DFT results

crystalline TaTiN2 gate on Al2O3; r2SCAN with HSE06 band edges (remark: a learned potential made the glass; doubtful); Schottky barrier Φp 2.759 eV
LaGa2 (10-11)/TaP (101); r2SCAN+rVV10; interfacial work of separation 2.54 J/m²; shortest film–substrate distance 2.66 Å; contact potential -1.03 eV
Pd2Ga on Si(001); r2SCAN with HSE06 band edges (remark: this method failed its lab check); Schottky barrier Φn 0.65 eV; Schottky barrier Φp 0.47 eV
Pnma BaCu2Se2(100) on Immm LiC(011); r2SCAN+rVV10; interfacial work of separation 1.17 J/m²; shortest film–substrate distance 1.87 Å; interface dipole 1.58 eV
CdSiAs2 [I-42d, No. 122]; hybrid DFT (HSE06); calculated E_CBM − E_VBM with spin-orbit coupling 1.47 eV [experimental value: band gap = 1.55 eV (chalcopyrite, at Γ)]
Pb(001) on NiSi(011) (MnP structure); r2SCAN+rVV10; interfacial work of separation 1.45 J/m²; W_adh (upper limit 2 × metal surface energy) 0.93 J/m²; contact angle θ 0 °; interface distance d_int 2.05 Å
TiNi3/AlGaN2 (0001) interface; r2SCAN with HSE06 band edges (remark: this method failed its lab check); Schottky barrier Φn 2.36 eV; Schottky barrier Φp 1.82 eV
Y2In/AlN (000-1) interface; r2SCAN with HSE06 band edges (remark: this method failed its lab check); Schottky barrier Φn 2.77 eV; Schottky barrier Φp 2.84 eV